Computed values

- amorphous Si2N2O functionalized with NH2 at 1.7/nm², OH at 3.4/nm² and NH at 3.4/nm², reaction O-H* + PH3 → O-PH2* + H2, 1.18 nm² cell, gas at 10 Pa: transition-state theory on HSE06-D3(BJ)//r2SCAN+rVV10 (remark: r2SCAN+rVV10 missed its lab check on sticking probabilities; its edge-sharing tetrahedra may be unusually reactive; one patch of a glass that a learned potential made; the slab has a lower form; with estimated vibrations) log10 of the net turnover frequency in s⁻¹ at 150 °C, neglecting competing reactions -27.4, log10 of the net turnover frequency in s⁻¹ at 250 °C, neglecting competing reactions -22.0, log10 of the net turnover frequency in s⁻¹ at 350 °C, neglecting competing reactions -18.3, log10 of the net turnover frequency in s⁻¹ at 450 °C, neglecting competing reactions -15.6
- a-Si3N4 with an areal density of 4.3 per nm² for NH2 and 4.3 per nm² for NH, reaction N-H* + Hf(NMe2)4 → N-Hf(NMe2)3* + HNMe2 (Hf(NMe2)4 = tetrakis(dimethylamido)hafnium) at a full inhibitor layer of butanal (bound by butanal → C4H8O*; 0.9 per nm²), 1.16 nm² cell, gas at 10 Pa: transition-state theory on HSE06-D3(BJ)//r2SCAN+rVV10 (remark: not checked against measurements; its edge-sharing tetrahedra may be unusually reactive; one patch of a glass that a learned potential made; the slab has a lower form; with estimated vibrations) log10 of the net turnover frequency in s⁻¹ at 150 °C, neglecting competing reactions 3.2, log10 of the net turnover frequency in s⁻¹ at 250 °C, neglecting competing reactions 1.2, log10 of the net turnover frequency in s⁻¹ at 350 °C, neglecting competing reactions -0.2
- amorphous SiO2 with 4.1×10¹⁴ OH/cm², reaction O-H* + MoO2Cl2 → O-MoO2Cl* + HCl at a full inhibitor layer of ethanol (bound by EtOH + OH* → C2H5O* + H2O; 3.4 per nm²), less one molecule per cell,, 1.45 nm² cell, gas at 10 Pa: transition-state theory on optB88-vdW//r2SCAN+rVV10 (remark: not checked against measurements; one patch of a glass that a learned potential made; the slab has a lower form; with estimated vibrations) log10 of the net turnover frequency in s⁻¹ at 250 °C, neglecting competing reactions 0.3, log10 of the net turnover frequency in s⁻¹ at 400 °C, neglecting competing reactions 0.2, log10 of the net turnover frequency in s⁻¹ at 550 °C, neglecting competing reactions 0.1
- clean W(110), reaction HfCpCl3 → Hf(C5H5)Cl2* + Cl* (HfCpCl3 = trichloro(cyclopentadienyl)hafnium) at a full inhibitor layer of butanethiol (bound by BuSH → C4H9* + S* + ½ H2; 2.7 per nm²), less one molecule per cell,, 1.48 nm² cell, gas at 10 Pa: transition-state theory on optB88-vdW//r2SCAN+rVV10 (remark: not checked against measurements; the product can fall back, so it assumes a further step that takes 1 s; with estimated vibrations) log10 of the net turnover frequency in s⁻¹ at 150 °C, neglecting competing reactions 0.5, log10 of the net turnover frequency in s⁻¹ at 250 °C, neglecting competing reactions 0.3, log10 of the net turnover frequency in s⁻¹ at 350 °C, neglecting competing reactions -1.6